Relaxed structures from a DFT study of these cases:
- the etch step (*Si)3CF + F(g) → (*Si)2CF2 + *Si• (F• breaking the C-Si back bond, from the C side) on 4H-SiC(000-1), with one F on each top C atom
- the etch step F(g) → F (on its neighbour Si), with the surface's C-Si parted (the first reaction of F• near the C-Si back bond of (*Si)3CF) on 4H-SiC(000-1), with one F on each top C atom

They can include metastable forms and reference structures, such as a clean host or a free molecule. Learned potentials proposed many of the starting structures, and made any amorphous part.

A slab (C48F13H12Si48, net moment 1 μB), relaxed in r2SCAN+rVV10 with the first 36 atoms held:
121
Lattice="10.6518 0 0 -5.3259 9.2248 0 0 0 27.5" pbc="T T F"
H 0 0 6
H 5.326 0 6
H 2.663 1.537 6
H 7.989 1.537 6
H 0 3.075 6
H 5.326 3.075 6
H -2.663 4.612 6
H 2.663 4.612 6
H 0 6.15 6
H 5.326 6.15 6
H -2.663 7.687 6
H 2.663 7.687 6
Si 0 0 7.491
Si 5.326 0 7.491
Si 2.663 1.537 7.491
Si 7.989 1.537 7.491
Si 0 3.075 7.491
Si 5.326 3.075 7.491
Si -2.663 4.612 7.491
Si 2.663 4.612 7.491
Si 0 6.15 7.491
Si 5.326 6.15 7.491
Si -2.663 7.687 7.491
Si 2.663 7.687 7.491
C 3.551 0 8.114
C 8.877 0 8.114
C 0.888 1.537 8.114
C 6.214 1.537 8.114
C -1.775 3.075 8.114
C 3.551 3.075 8.114
C 0.888 4.612 8.114
C 6.213 4.612 8.114
C -1.775 6.15 8.114
C 3.551 6.15 8.114
C -4.438 7.687 8.114
C 0.888 7.687 8.114
Si 3.551 0 10.005
Si 8.877 0 10.005
Si 0.888 1.538 10.005
Si 6.214 1.537 10.005
Si -1.775 3.075 10.005
Si 3.551 3.075 10.005
Si 0.888 4.612 10.005
Si 6.214 4.612 10.005
Si -1.775 6.15 10.005
Si 3.551 6.15 10.005
Si -4.438 7.687 10.005
Si 0.888 7.687 10.005
C 0 0 10.639
C 5.326 0 10.64
C 2.663 1.538 10.639
C 7.989 1.537 10.639
C 0 3.075 10.64
C 5.326 3.075 10.639
C -2.663 4.613 10.641
C 2.663 4.612 10.639
C 0 6.15 10.64
C 5.326 6.15 10.64
C -2.663 7.687 10.641
C 2.663 7.687 10.639
Si 0.001 0.001 12.522
Si 5.326 0 12.523
Si 2.663 1.538 12.523
Si 7.989 1.537 12.523
Si 0 3.075 12.523
Si 5.327 3.074 12.522
Si -2.663 4.613 12.525
Si 2.663 4.612 12.522
Si 0 6.15 12.523
Si 5.326 6.15 12.523
Si -2.663 7.687 12.525
Si 2.663 7.687 12.522
C 1.776 0.001 13.15
C 7.101 3.074 13.15
C 4.439 4.612 13.148
C 4.439 7.688 13.148
C 7.102 0 13.15
C -0.887 1.538 13.15
C 4.439 1.537 13.15
C 1.776 3.075 13.15
C -0.887 4.613 13.15
C 1.776 6.15 13.15
C 7.1 6.15 13.156
C -0.887 7.687 13.15
Si 1.777 0.001 15.044
Si 7.102 -0.001 15.045
Si -0.886 1.538 15.045
Si 4.439 1.536 15.045
Si 1.776 3.075 15.045
Si 7.103 3.074 15.044
Si -0.887 4.613 15.045
Si 4.439 4.608 15.041
Si 1.776 6.15 15.045
Si -0.887 7.687 15.045
Si 4.439 7.691 15.041
Si -3.55 6.15 15.053
C 0.001 0.001 15.658
C 5.327 -0.001 15.658
C 2.664 1.538 15.658
C 7.99 1.537 15.658
C 0.001 3.076 15.658
C 5.327 3.074 15.658
C -2.662 4.61 15.658
C 2.664 4.613 15.658
C 0.001 6.15 15.658
C 5.321 6.15 15.658
C -2.662 7.689 15.658
C 2.664 7.687 15.658
F 5.329 0 17.075
F 2.663 1.54 17.075
F 7.989 1.535 17.075
F 0.003 3.074 17.075
F 5.326 3.078 17.075
F 2.667 4.613 17.075
F 7.992 4.603 17.074
F 0.003 6.15 17.075
F 5.261 6.149 17.075
F -2.66 7.697 17.074
F 2.668 7.686 17.075
F 5.327 9.222 17.074
F 6.489 6.149 19.067

A slab (C48F13H12Si48, net moment 1 μB), relaxed in r2SCAN+rVV10 with the first 36 atoms held:
121
Lattice="10.6518 0 0 -5.3259 9.2248 0 0 0 25" pbc="T T F"
H 0 0 6
H 5.326 0 6
H 2.663 1.537 6
H 7.989 1.537 6
H 0 3.075 6
H 5.326 3.075 6
H -2.663 4.612 6
H 2.663 4.612 6
H 0 6.15 6
H 5.326 6.15 6
H -2.663 7.687 6
H 2.663 7.687 6
Si 0 0 7.491
Si 5.326 0 7.491
Si 2.663 1.537 7.491
Si 7.989 1.537 7.491
Si 0 3.075 7.491
Si 5.326 3.075 7.491
Si -2.663 4.612 7.491
Si 2.663 4.612 7.491
Si 0 6.15 7.491
Si 5.326 6.15 7.491
Si -2.663 7.687 7.491
Si 2.663 7.687 7.491
C 3.551 0 8.114
C 8.877 0 8.114
C 0.888 1.537 8.114
C 6.214 1.537 8.114
C -1.775 3.075 8.114
C 3.551 3.075 8.114
C 0.888 4.612 8.114
C 6.213 4.612 8.114
C -1.775 6.15 8.114
C 3.551 6.15 8.114
C -4.438 7.687 8.114
C 0.888 7.687 8.114
Si 3.551 0 10.005
Si 8.876 0 10.005
Si 0.888 1.537 10.005
Si 6.214 1.537 10.005
Si -1.776 3.075 10.005
Si 3.551 3.075 10.005
Si 0.887 4.612 10.005
Si 6.213 4.612 10.005
Si -1.776 6.15 10.005
Si 3.55 6.15 10.005
Si -4.438 7.687 10.005
Si 0.888 7.687 10.005
C 0 0 10.64
C 5.326 0 10.64
C 2.663 1.537 10.639
C 7.989 1.538 10.641
C 0 3.075 10.639
C 5.326 3.075 10.64
C -2.663 4.612 10.64
C 2.663 4.612 10.639
C 0 6.15 10.639
C 5.326 6.15 10.639
C -2.663 7.687 10.639
C 2.663 7.687 10.64
Si 0 0 12.523
Si 5.326 0 12.523
Si 2.663 1.537 12.523
Si 7.989 1.538 12.525
Si 0 3.074 12.523
Si 5.326 3.075 12.525
Si -2.663 4.612 12.524
Si 2.663 4.612 12.523
Si 5.325 6.15 12.523
Si 0 6.15 12.523
Si -2.663 7.687 12.523
Si 2.663 7.688 12.523
C 4.438 1.537 13.15
C 1.775 3.075 13.15
C -0.887 4.612 13.149
C 4.437 4.613 13.15
C -3.551 6.15 13.149
C 1.775 6.15 13.149
C 1.775 0 13.15
C 7.101 0 13.151
C -0.887 1.537 13.15
C 7.102 3.076 13.155
C -0.888 7.687 13.15
C 4.438 7.687 13.151
Si 7.1 0 15.046
Si -0.888 1.536 15.045
Si 4.438 1.537 15.044
Si 1.775 3.074 15.045
Si -0.885 4.611 15.043
Si 4.437 4.612 15.044
Si 1.775 6.149 15.044
Si 7.098 6.151 15.043
Si -0.888 7.687 15.045
Si 4.437 7.687 15.046
Si -3.551 9.223 15.045
Si 7.101 3.074 15.052
C 0 -0.001 15.658
C 5.325 0 15.658
C 2.663 1.537 15.658
C 7.99 1.537 15.659
C 0 3.074 15.658
C 5.323 3.075 15.657
C -2.661 4.616 15.66
C 2.662 4.612 15.657
C -0.001 6.15 15.657
C 5.325 6.149 15.658
C -2.663 7.686 15.658
C 2.662 7.687 15.658
F 0 -0.001 17.075
F 2.66 1.535 17.075
F 7.994 1.534 17.075
F 0.001 3.075 17.074
F 5.314 3.076 17.073
F 2.659 4.614 17.074
F -2.63 4.658 17.077
F 5.328 6.146 17.075
F 0.005 6.151 17.073
F -2.664 7.682 17.075
F 2.662 7.684 17.075
F -0.003 9.223 17.075
F 7.307 3.661 19.117

A slab (C48F13H12Si48, net moment 1 μB), relaxed in r2SCAN+rVV10 with the first 36 atoms held:
121
Lattice="10.6518 0 0 -5.3259 9.2248 0 0 0 27.5" pbc="T T F"
H 0 0 6
H 5.326 0 6
H 2.663 1.537 6
H 7.989 1.537 6
H 0 3.075 6
H 5.326 3.075 6
H -2.663 4.612 6
H 2.663 4.612 6
H 0 6.15 6
H 5.326 6.15 6
H -2.663 7.687 6
H 2.663 7.687 6
Si 0 0 7.491
Si 5.326 0 7.491
Si 2.663 1.537 7.491
Si 7.989 1.537 7.491
Si 0 3.075 7.491
Si 5.326 3.075 7.491
Si -2.663 4.612 7.491
Si 2.663 4.612 7.491
Si 0 6.15 7.491
Si 5.326 6.15 7.491
Si -2.663 7.687 7.491
Si 2.663 7.687 7.491
C 3.551 0 8.114
C 8.877 0 8.114
C 0.888 1.537 8.114
C 6.214 1.537 8.114
C -1.775 3.075 8.114
C 3.551 3.075 8.114
C 0.888 4.612 8.114
C 6.213 4.612 8.114
C -1.775 6.15 8.114
C 3.551 6.15 8.114
C -4.438 7.687 8.114
C 0.888 7.687 8.114
Si 8.874 0.007 10.005
Si 0.887 1.536 9.996
Si 6.212 1.54 10.007
Si -1.778 3.079 10.01
Si 3.554 3.074 10.005
Si 0.887 4.612 10.001
Si 6.217 4.612 10.012
Si -1.778 6.146 10.01
Si 3.554 6.151 10.005
Si 0.887 7.689 9.996
Si 6.212 7.685 10.008
Si -1.777 9.218 10.005
C 0 0.002 10.632
C 2.661 1.533 10.629
C 0.002 3.07 10.626
C 2.664 4.612 10.633
C 5.33 6.148 10.65
C 0.002 6.155 10.626
C 2.661 7.691 10.629
C 0 9.222 10.632
C 7.984 1.546 10.651
C 5.33 3.077 10.65
C 7.986 4.612 10.664
C -2.668 7.679 10.651
Si -0.003 0.005 12.51
Si 2.661 1.529 12.506
Si 7.982 1.55 12.541
Si 0.014 3.073 12.502
Si 5.33 3.077 12.54
Si 2.664 4.612 12.511
Si 5.33 6.147 12.539
Si 0.014 6.152 12.502
Si -2.67 7.674 12.541
Si 2.661 7.695 12.506
Si -0.003 9.22 12.51
Si -2.648 4.612 12.568
C 7.096 0.004 13.146
C -0.889 1.543 13.143
C 4.431 1.526 13.124
C 1.785 3.068 13.13
C -0.841 4.612 13.113
C 1.785 6.156 13.13
C -0.889 7.681 13.143
C 4.431 7.699 13.124
C -3.556 9.22 13.146
C 7.101 3.089 13.223
C 4.432 4.612 13.156
C 7.101 6.135 13.222
Si 7.074 0.007 15.038
Si 4.393 1.513 15.002
Si 9.75 1.54 15.03
Si 1.766 3.071 15.014
Si -0.859 4.612 15.007
Si 4.406 4.612 15.05
Si 1.766 6.154 15.015
Si -0.902 7.685 15.03
Si 4.393 7.711 15.002
Si -3.577 9.218 15.038
Si 7.062 3.065 15.15
Si 7.062 6.159 15.15
C 5.298 0.002 15.644
C 2.624 1.526 15.645
C 5.239 3.034 15.644
C -0.001 3.063 15.631
C 2.631 4.612 15.648
C -0.001 6.162 15.631
C 5.239 6.19 15.644
C 2.625 7.698 15.645
C 5.298 9.223 15.644
C 7.986 1.529 15.684
C -2.665 7.696 15.684
C 7.472 4.612 16.241
F -1.841 4.612 16.798
F 5.084 2.879 17.048
F 0.081 3.036 17.042
F 0.081 6.189 17.042
F 5.084 6.345 17.048
F 5.301 0 17.06
F 10.627 0 17.06
F 2.634 1.518 17.059
F 8.023 1.492 17.101
F 2.623 4.612 17.064
F -2.629 7.732 17.101
F 2.634 7.707 17.059
F 6.763 4.612 17.395

A slab (C48F13H12Si48, net moment 1 μB), relaxed in r2SCAN+rVV10 with the first 36 atoms held:
121
Lattice="10.6518 0 0 -5.3259 9.2248 0 0 0 27.5" pbc="T T F"
H 0 0 6
H 5.326 0 6
H 2.663 1.537 6
H 7.989 1.537 6
H 0 3.075 6
H 5.326 3.075 6
H -2.663 4.612 6
H 2.663 4.612 6
H 0 6.15 6
H 5.326 6.15 6
H -2.663 7.687 6
H 2.663 7.687 6
Si 0 0 7.491
Si 5.326 0 7.491
Si 2.663 1.537 7.491
Si 7.989 1.537 7.491
Si 0 3.075 7.491
Si 5.326 3.075 7.491
Si -2.663 4.612 7.491
Si 2.663 4.612 7.491
Si 0 6.15 7.491
Si 5.326 6.15 7.491
Si -2.663 7.687 7.491
Si 2.663 7.687 7.491
C 3.551 0 8.114
C 8.877 0 8.114
C 0.888 1.537 8.114
C 6.214 1.537 8.114
C -1.775 3.075 8.114
C 3.551 3.075 8.114
C 0.888 4.612 8.114
C 6.213 4.612 8.114
C -1.775 6.15 8.114
C 3.551 6.15 8.114
C -4.438 7.687 8.114
C 0.888 7.687 8.114
Si 3.552 0 9.996
Si 8.874 0.002 10.006
Si 0.887 1.541 10.006
Si 6.216 1.538 10.007
Si -1.777 3.078 10.012
Si 3.557 3.076 10.006
Si 0.886 4.61 10.007
Si 6.218 4.612 10.01
Si -1.777 6.146 10.01
Si 3.549 6.149 9.996
Si -4.438 7.687 10.001
Si 0.883 7.682 10.006
C -0.001 0.001 10.633
C 2.667 1.538 10.629
C 2.665 4.614 10.632
C 5.321 6.149 10.626
C -2.659 7.692 10.626
C 2.66 7.684 10.629
C -0.002 9.223 10.632
C 7.988 1.542 10.65
C -0.004 3.078 10.65
C 5.336 3.075 10.651
C -2.662 4.61 10.664
C -0.005 6.141 10.651
Si -0.001 0.002 12.512
Si 2.671 1.541 12.506
Si 7.989 1.542 12.54
Si -0.004 3.077 12.54
Si 5.341 3.076 12.541
Si 2.669 4.612 12.51
Si -0.008 6.138 12.542
Si 5.317 6.161 12.502
Si -2.668 7.701 12.502
Si 2.656 7.682 12.506
Si -0.003 9.22 12.51
Si -2.671 4.626 12.568
C 1.776 0.012 13.13
C 4.445 1.535 13.146
C 1.789 3.075 13.124
C 4.444 4.615 13.143
C 1.774 6.143 13.146
C -3.574 6.189 13.113
C -0.892 7.684 13.143
C 4.428 7.693 13.13
C 1.768 9.213 13.124
C -0.885 1.533 13.157
C 7.114 3.082 13.223
C -0.9 4.605 13.223
Si 4.458 1.518 15.038
Si 1.819 3.048 15.002
Si 4.447 4.601 15.031
Si 1.783 6.123 15.038
Si -3.565 6.175 15.005
Si -0.883 7.674 15.031
Si 4.439 7.677 15.015
Si -3.542 9.219 15.015
Si 1.777 9.174 15.002
Si -0.872 1.51 15.051
Si 7.113 3.037 15.151
Si -0.86 4.583 15.151
C 7.997 1.442 15.644
C 2.692 1.51 15.645
C 0.079 3.02 15.644
C 2.675 4.587 15.644
C 5.316 6.142 15.631
C 2.673 7.649 15.645
C -2.652 7.692 15.631
C -5.31 9.198 15.648
C 0.016 9.202 15.644
C 5.32 3.069 15.684
C 0.008 6.152 15.684
C -2.404 4.165 16.243
F -3.072 5.321 16.802
F 7.938 1.229 17.048
F 0.293 2.964 17.048
F 5.253 6.201 17.042
F -2.671 7.776 17.042
F 2.695 1.522 17.059
F 5.27 3.082 17.101
F 2.676 4.592 17.06
F 0.022 6.202 17.101
F 2.661 7.652 17.059
F -5.306 9.19 17.064
F 0.012 9.203 17.06
F -2.047 3.547 17.394
